Simulation summary

| Crystal | Symmetry | Functional | Result |
|---|---|---|---|
| Cd3HgS2Se2 | R3m, rhombohedral | Stillinger-Weber (force field) | shear modulus (Hill average) 31.90 GPa; Young's modulus (Hill average) 80.72 GPa; elastic constant C11 102.5 GPa; elastic constant C12 35.45 GPa; elastic constant C13 33.14 GPa; elastic constant C33 107.3 GPa |
| BeHgZnSe3 | Imm2, orthorhombic | PET-OMAD-S (machine-learned potential) | shear modulus (Hill average) 25.87 GPa; Young's modulus (Hill average) 68.14 GPa; Poisson's ratio (Hill average) 0.317; longitudinal speed of sound in a polycrystal 3.897 km/s; transverse speed of sound in a polycrystal 2.017 km/s; elastic Debye temperature 238.9 K |
| Ga2Al2BP5 | R3m, rhombohedral | GFN1-xTB (tight binding) | shear modulus (Hill average) 38.70 GPa; Young's modulus (Hill average) 100.1 GPa; elastic constant C11 130.7 GPa; elastic constant C12 61.56 GPa; elastic constant C13 44.35 GPa; elastic constant C33 165.2 GPa |
| MgTe | Pmmn | PBEsol | shear modulus (Hill average) 7.80 GPa; Young's modulus (Hill average) 20.93 GPa; Poisson's ratio (Hill average) 0.341; longitudinal speed of sound in a polycrystal 3.032 km/s; transverse speed of sound in a polycrystal 1.489 km/s |